Simulation summary

| Crystal | Space group | Case | Functional | Density of states within about 0.4 eV of the Fermi energy [states/eV per atom] |
|---|---|---|---|---|
| Ag6Al5 | Cm | Pb on the Al site (Pb_Al) (next to 4 Ag and 8 Al), site fraction 1/15 | HSEsol | 0.269 |
| zirconium triselenide | P21/m | - | rVV10 | 0.118 |
| WPt2 | Immm | Bi substituting for W, 1 in 9 | N12 | 0.546 |
| Cu3TaZn2 | P4/mmm | neutral Ta vacancy defect (v_Ta), cell size N_atoms = 24 | r²SCAN | 0.431 |